Calculated properties

crystal & symmetry & functional & energy of formation [eV/atom] & expt. \\
\hline
TlGaSi2O6 & No. 88 & r²SCAN & -2.49 & - \\
Ba3Lu4O9 & No. 146 & HSE06 & -3.28 & - \\
Sr2SbH & No. 123 & r²SCAN+rVV10 & -0.99 & - \\
RbOs2O6 beta-pyrochlore & - & r²SCAN & -1.34 & - \\
B2 FeCo & No. 221 & revTPSS & -0.09 & - \\
Pr3Ni4Si4 & No. 71 & r²SCAN & -0.76 & - \\
Ca4PdO6 & No. 167 & r²SCAN & -2.54 & - \\
NbPt2 & No. 71 & PBEsol & -0.73 & - \\
Mg3CdO4 & No. 221 & r²SCAN & -2.41 & - \\
CaZn2Sb2 & No. 164 & vdW-DF-cx & -0.45 & - \\
ThMn2Co3 & No. 191 & r²SCAN & -0.07 & - \\
Mg2AlAsN4 & No. 31 & r²SCAN & -0.88 & - \\
Ga4Te & No. 87 & PBEsol & 0.04 & - \\
Fe5AlSi4 & No. 123 & r²SCAN & -0.28 & - \\
CuCd2InS4 & No. 121 & r²SCAN & -0.71 & - \\
scheelite-type LaAsO4 & - & r²SCAN+rVV10 & -2.66 & LaAsO4 (P21/c): formation enthalpy -1556.9 kJ/mol, or -2.6894 eV/atom (298 K) \\